Simulation summary

r²SCAN+U run on FeF₄ (Fdd2) finished: largest altermagnetic splitting between spin-up and spin-down bands = 0.33 eV, mean altermagnetic band splitting = 0.045 eV, E(lowest non-altermagnetic order) − E(lowest altermagnetic order) = 1.8 meV per magnetic atom
r²SCAN+rVV10 run on RuTi₂O₇ (P6₃/mmc) finished: maximum local moment m_max = 0.65 Bohr magnetons, volume magnetization μ0M = 0.00 T, energy of the lowest non-ferromagnetic order relative to the ferromagnetic state = -53 meV per magnetic atom